{"formula": "elementary step Al(CH3CH(CH2)CH3)Cl* → Cl* + Al(CH3CH(CH2)CH3)* on the Al/Co termination of CoAl(110)", "xc": "optB88-vdW//rev-vdW-DF2", "remark": "this method puts whole depositions too far uphill", "reaction energy with each species adsorbed separately [eV]": -0.16}
{"formula": "amorphous Al2O3 surface with an OH density of 7.2 nm⁻²", "case": "reaction O-[C3H9Si]* + Mo(NMe2)4 → O-Mo(NMe2)3* + [C3H9Si]NMe2 (Mo(NMe2)4 = tetrakis(dimethylamido)molybdenum) at a full inhibitor layer of (dimethylamino)trimethylsilane (bound by SiMe3(NMe2) + H* → SiC3H9* + C2H7N; 2.7 per nm²), less one molecule per cell,, 1.11 nm² cell", "xc": "HSE06-D3(BJ)//r²SCAN+rVV10", "remark": "not checked against measurements; one patch of a glass that a learned potential made; the separated products may be too high; the slab has a lower form", "reaction energy including product desorption, relative to the separated reactants [eV]": 0.10}
{"formula": "CH3C(CH2)CH3_ads → CH3C(CH2)CH2_ads + H_ads on aluminum-terminated RuAl(100)", "xc": "RPBE//rev-vdW-DF2", "remark": "not checked against measurements", "reaction energy with each species adsorbed separately [eV]": -0.26}
{"formula": "Ru (0001), bare", "case": "reaction Hf(NO3)4 → Hf(NO3)4* (between the inhibitors) at a full inhibitor layer of acetylacetone (enol) (bound by Hacac → C5H7O2* + ½ H2; 2.5 per nm²), 1.57 nm² cell", "xc": "r²SCAN+rVV10", "remark": "not checked against measurements; other bonds change too; the inhibitors move aside, over an unknown barrier", "energy of the adsorbed products relative to the separated reactants [eV]": -3.68}
{"formula": "the reaction Ir(C2H4)2(Cp)* → Ir(C2H4)2* + (Cp)* on Ir(111)", "xc": "r²SCAN+rVV10//rev-vdW-DF2", "remark": "this method puts whole depositions too far uphill", "reaction energy with each species adsorbed separately [eV]": -3.06}
{"formula": "SiCl2I* dissociation into SiCl2* and I* on the Si-terminated C49-TiSi2(021) surface (a < c < b)", "xc": "rev-vdW-DF2", "remark": "not checked against measurements; the surface itself rearranges; a bond is so stretched that an adsorbate may be little more than its pieces", "reaction energy with each species adsorbed separately [eV]": -0.72}
{"formula": "borosilicate glass with four B to 15 Si (modelled as Si30B8O72)", "case": "reaction Si-O + H2O → Si-OH + H-O of one molecule with one Si-O bond, lowest found in a search over such bonds", "xc": "PBE0-D3(BJ) on r²SCAN+rVV10 geometries", "remark": "the same calculation in r2SCAN+rVV10 missed its lab check on reaction energies; the glass is a bond-switching model", "reaction energy relative to the gas-phase molecule and the pristine glass (negative = exothermic) [eV]": -0.75}
{"formula": "the reaction PF3* → PF2* + F* on Al/Ir-terminated IrAl(110)", "xc": "rev-vdW-DF2", "remark": "not checked against measurements", "reaction energy with each species adsorbed separately [eV]": -0.13}